Compound, Space group, Case, Theory, Energy relative to the unstrained structure [meV atom⁻¹], Shear stress σ_s [GPa]
ZrTiTe₄, P2/m, shear strain of +1.8% between the [010] and [100] directions, vdW-DF3-opt1, 0.607, 0.390